Computed values

Ni(CH$_2$CHCH$_2$)$_2$* → Ni(CH$_2$CHCH$_2$)* + CH$_2$CHCH$_2$* on Al-terminated Ni$_2$Al$_3$(10$\bar{1}$1) was studied in RPBE//rev-vdW-DF2 (remark: this method puts whole depositions too far uphill), where its reaction energy with each species adsorbed separately equals -0.97 eV.
the elementary step HfF* → Hf* + F* over the Si-terminated (210) surface of HfSi (cell axes b < c < a) was studied in rev-vdW-DF2 (remark: this method puts whole depositions too far uphill), where its reaction energy with each species adsorbed separately equals 0.95 eV.
CH$_3$(ads) → CH$_2$(ads) + H(ads) on Si-terminated Mo$_5$Si$_3$(110) was studied in r2SCAN+rVV10//rev-vdW-DF2 (remark: not checked against measurements), where its reaction energy with each species adsorbed separately equals -0.08 eV.
Within rev-vdW-DF2 on r2SCAN+rVV10 geometries, the reaction Si-O + H2S → Si-SH + H-O of one molecule with one Si-O bond in borophosphosilicate glass (BPSG) with 3 B and 2 P atoms per 14 Si atoms (Si$_{28}$B$_6$P$_4$O$_{75}$ cell) (one typical bond, r = 1.62 Å, θ(Si–O–Si) = 143°, nearest neighbors of attacked Si: 4 O, of leaving O: 2 Si) (remark: the same calculation in r2SCAN+rVV10 missed its lab check on reaction energies; the glass is a bond-switching model) is found to have a product-state energy with the free molecule plus empty glass as the zero of energy (negative = more stable) of 1.64 eV.
The etch step (*Ge)(*GeF)(*Si)SiF + H(g) → (*Ge)(*GeF)SiHF + *Si• (H• breaking the Si-Si back bond) on (100)-oriented Si$_{0.5}$Ge$_{0.5}$ with a 2×1 surface whose dimer atoms each carry one F (at a site with one Si that starts bonded to F at 1.59, Si at 2.35, Ge at 2.39 and Ge at 2.47 Å, whose 2.35 Å bond breaks, 1.22 nm² cell) was studied in HSE06-D3(BJ)//r2SCAN+rVV10 (remark: not checked against measurements; one random arrangement of the alloy), where its reaction energy ΔE$_r$ (product relative to isolated reactants) equals -1.05 eV and its ΔE$_r$ for the best of the sites examined (separated reactants to product) equals -1.10 eV.
Within r2SCAN+rVV10//rev-vdW-DF2, the reaction CCCH2CH2CHO* + O* → CCCH2CH2CO* + OH* on Ir(100) (remark: not checked against measurements) is found to have a reaction energy with each species adsorbed separately of -0.83 eV.
Within PBE0-D3(BJ) on r2SCAN+rVV10 geometries, the reaction Ga-O + HF → Ga-F + H-O of one molecule with one Ga-O bond in glassy Ga$_2$O$_3$ (for cleavage of one 1.79 Å bond selected for a low transition-state energy, where the attacked Ga has 4 O neighbors and the departing O has 2 Ga neighbors, with an Ga–O–Ga angle of 103°) (remark: the same calculation in r2SCAN+rVV10 missed its lab check on reaction energies; a learned potential made the glass; other bonds change too; the search is unsure in glasses with a metal; the molecule falls apart with next to no barrier; the attacked bond doesn't fully break) is found to have a product-state energy with the free molecule plus empty glass as the zero of energy (negative = more stable) of -1.33 eV.
The reaction Sr-O + HF → Sr-F + H-O of one molecule with one Sr-O bond in glassy SrTiO$_3$ (mean value for 3 representative bonds) was studied in PBE0-D3(BJ) on r2SCAN+rVV10 geometries (remark: the same calculation in r2SCAN+rVV10 missed its lab check on reaction energies; a learned potential made the glass; the search is unsure in glasses with a metal; at some sites the attacked bond doesn't fully break), where its product-state energy with the free molecule plus empty glass as the zero of energy (negative = more stable) equals -0.85 eV.
Within RPBE//rev-vdW-DF2, the surface reaction CHCHCCHCHCHCCH(ads) + O(ads) → CHCHCCHCHCHCC(ads) + OH(ads) on Rh(100) (remark: not checked against measurements) is found to have a reaction energy with each species adsorbed separately of 0.10 eV.
Within r2SCAN+rVV10, the reaction Hf-O + HBr → Hf-Br + H-O of one molecule with one Hf-O bond in glassy Hf$_2$Si$_2$O$_5$N$_2$ (mean value for 3 representative bonds) (remark: this method missed its lab check on reaction energies; a learned potential made the glass; the search is unsure in glasses with a metal; many such bonds gave no path; at some sites the attacked bond doesn't fully break) is found to have a product-state energy with the free molecule plus empty glass as the zero of energy (negative = more stable) of 1.56 eV.
Within rev-vdW-DF2, the reaction C2H2* → CHC* + H* on Al/Rh-terminated RhAl(110) precovered with 15.8 Al per nm² (1.01 nm² cell) (remark: not checked against measurements; the surface itself rearranges; an adsorbed state may be short-lived) is found to have a reaction energy with each species adsorbed separately of 0.78 eV.
The reaction Ga-O-H* + Zr(NMe2)4 → Ga-O-Zr(NMe2)3* + HNMe2 (next cycle's ligand exchange; following O-H* + GaMe3 → O-GaMe2* + CH4 and then O-GaMe2* + H2O → O-GaMe(OH)* + CH4 and then O-GaMe(OH)* + H2O → O-Ga(OH)2* + CH4; the grafted Ga is bonded to one O and one OH of the surface) on SiO$_2$(101) (α-cristobalite, 4.9 single silanols/nm²) (1.63 nm² supercell) was studied in HSE06-D3(BJ)//r2SCAN+rVV10 (remark: not checked against measurements; other bonds change too; the starting surface has a lower form), where its energy of the separated products relative to the separated reactants equals -1.38 eV, its energy of reaction with all products still adsorbed, relative to the isolated reactants equals -3.13 eV and its gaseous product desorption energy equals 1.74 eV.
The reaction SiH4(g) → SiH3* + H* (dissociative adsorption; SiH3 goes to the In atom and H to the N atom) at two top atoms that face each other across a trough (bare In and bare N) on clean InN(10$\bar{1}$0) surface (1.61 nm² surface cell) was studied in HSE06-D3(BJ)//r2SCAN+rVV10 (remark: not checked against measurements; other bonds change too; the product isn't quite the equation's), where its ΔE$_{rxn}$ from the separated reactants to the product equals -1.20 eV.
SiH$_4$_ads + Cl_ads → SiH$_3$_ads + HCl_ads on the Si-terminated tetragonal MoSi$_2$(112) surface pre-covered by 4.8 chlorine atoms per square nanometre (surface cell area 1.24 nm²) was studied in rev-vdW-DF2 (remark: not checked against measurements; the surface itself rearranges; the layer rearranges into a higher form than its reference, and a lower one may exist), where its reaction energy with each species adsorbed separately equals 0.59 eV.
The etch step (*Ge)(*GeH)GeBr2 + Br(g) → (*GeH)GeBr3 + *Ge• (Br• breaking the Ge-Ge back bond; once the site has reacted with 1 HBr) on Ge(110), with one H on each top Ge atom (1.36 nm² cell) was studied in HSE06-D3(BJ)//r2SCAN+rVV10 (remark: not checked against measurements; without the halogen atom's spin-orbit coupling), where its ΔE from the separated reactants to the product equals -2.28 eV.
Within optB88-vdW//rev-vdW-DF2, SiH$_3$Cl* → SiH$_2$Cl* + H* (MnP-type RhSi(011), b < a < c, Si-terminated, precovered with 12.6 Si nm⁻²) (surface cell area 1.58 nm²) (remark: not checked against measurements; the search may have missed a lower arrangement of the layer) is found to have a reaction energy with each species adsorbed separately of -0.73 eV.
Within rev-vdW-DF2//r2SCAN+rVV10, the reaction Al(CH3)2* + H* → AlCH3* + CH4(g) (elimination from an adsorbed fragment; the group's CH3 leaves with the other site's H) at two bonded surface atoms (Al-H and N-Al(CH3)2) on otherwise bare AlN(10$\bar{1}$0) surface (1.23 nm² supercell) (remark: not checked against measurements; the surface rearranged as it relaxed) is found to have an energy of the separated products relative to the initial state of 1.00 eV, a ΔE$_r$ to the adsorbed state, before desorption of 0.68 eV and a gaseous product desorption energy of 0.32 eV.
The etch step (*N)2(*NH)SiCl + HF(g) + NH3(g) → (*N)2SiClF + *NH2 + NH3(g) (HF breaking the Si-N back bond (to *NH), with NH3 as the proton's relay) on β-Si$_3$N$_4$(0001) surface with 6.0 Cl atoms and 6.0 NH groups per nm² (1.50 nm² surface cell) was studied in HSE06-D3(BJ)//r2SCAN+rVV10 with a ωB97M-V cluster correction (remark: not checked against measurements; other bonds change too; the path runs on past a lower adduct), where its energy of the separated products relative to the separated reactants equals 1.43 eV, its reaction energy ΔE$_r$ (free reactants to adsorbed products, desorption excluded) equals 1.22 eV and its desorption energy of the gas-phase product equals 0.21 eV.
Within RPBE//rev-vdW-DF2, the reaction Ni(iPr-amd)* → Ni(CH3CH(CH3)NC(CH3)NC(CH3)CH3)* + H* on Al-terminated NiAl(100) (iPr-amd: N,N'-diisopropylacetamidinate) (remark: this method puts whole depositions too far uphill) is found to have a reaction energy with each species adsorbed separately of -0.58 eV.
The etch step HCl(g) → Cl (on 1 Al) + H (on 1 OH) (HCl splitting its H-Cl bond, starting over Al and O) on hydroxyl-covered α-phase Al$_2$O$_3$(1$\bar{1}$02), terminal OH 4.1 nm⁻², bridging OH 4.1 nm⁻² (1.22 nm² surface cell) was studied in r2SCAN+rVV10 (remark: not checked against measurements), where its reaction energy ΔE$_r$ (product relative to isolated reactants) equals -1.69 eV and its energy of the same dissociation from the separated reactants to its lowest product found, which may be bonded otherwise than in the equation equals -1.85 eV.
The ligand transfer F* + SnCl4 → Cl* + SnFCl3, which hands Cl to a top Mg atom (originally bonded to 5 F) on MgF2(110) (1.58 nm² cell) was studied in rev-vdW-DF2//r2SCAN+rVV10 (remark: not checked against measurements; the product has a lower form), where its net reaction energy including product desorption, relative to the separated reactants equals 1.50 eV and its E$_{des}$ of the gaseous product equals 1.96 eV.
Within r2SCAN+rVV10//rev-vdW-DF2, the reaction SiH2I2* → SiH2I* + I* on Si-terminated PtSi(011) (axes b < a < c) precovered with 6.3 I per nm² (1.58 nm² cell) (remark: not checked against measurements; the surface itself rearranges) is found to have a reaction energy with each species adsorbed separately of 1.12 eV.
Within r2SCAN+rVV10//rev-vdW-DF2, scission of surface-bound CH$_3$OH into surface-bound CH$_3$ and OH on the Hf/N termination of HfN(100) (remark: not checked against measurements) is found to have a reaction energy with each species adsorbed separately of -2.45 eV.
The reaction Ge-Se + H2S → Ge-SH + H-Se of one molecule with one Ge-Se bond in amorphous GeSe2 (lowest found in a search over such bonds) was studied in r2SCAN on r2SCAN+rVV10 geometries (remark: the same calculation in r2SCAN+rVV10 missed its lab check on reaction energies; a learned potential made the glass), where its product-state energy with the free molecule plus empty glass as the zero of energy (negative = more stable) equals 0.11 eV.